First-principles data

Q: What does DFT-HSE06 give for a C vacancy near the interface of nitrided SiO2 on the polar faces of 4H-SiC (1.3 Å into the 4H-SiC from interface 1, the Si face, (0001), of 4H-SiC against nitrided SiO2, at a site bonded to 4 Si) (remark: one site in one model; the defect moves or rebonds away from this site; this method missed its lab check)?
A: The vertical (+2 → +1) level relative to the valence band maximum of 4H-SiC is 2.28 eV, the Franck-Condon shift in the final state of the +2 → +1 charge transition is 0.67 eV, the vertical (+1 → +2) level relative to the valence band maximum of 4H-SiC is 0.68 eV, the Franck-Condon shift in the final state of the +1 → +2 charge transition is 0.93 eV and the ΔQ (+2/+1) is 2.3 amu^½ Å.